First-principles data

Fe$_{2}$OBr$_{4}$ (P-1), element: Fe by PBEsol+U+V (U and V by linear response) → PBEsol+U+V max. site moment 3.42 Bohr magnetons
ZnLaNS (P6$_{3}$mc) by HSE06 hybrid DFT → calculated smallest direct band-gap energy E$_{g}$,dir 3.41 eV, D$_{calc}$ 5.33 g/cm³
Zr$_{3}$LuTlS$_{8}$ (P-3m1) by r²SCAN+rVV10 → magnetization M 0.00 μB/atom
natisite-type TiLi$_{2}$SiO$_{5}$, gap: HSE06, wavelength: 589, thickness: 500 by r²SCAN with independent particles and HSE06's gap, at 589 nm → refractive index at 589 nm (for photon energies below the direct gap) 1.83, birefringence Δn at 589 nm for a photon energy below the direct gap 0.090
CsICl (I4/mmm) by HSE06 hybrid DFT → calculated smallest direct band-gap energy E$_{g}$,dir 3.15 eV
NbSiAs (P4/nmm) by r2SCAN meta-GGA → magnetization M 0.00 μB/atom
HgAg$_{3}$RbS$_{2}$ (P-3m1) by HSE06 hybrid DFT → calculated bandgap energy 0.89 eV
Ni$_{2}$MnTa$_{6}$ (I4/mcm) by r2SCAN meta-GGA → volume per atom 15.7 A^3/atom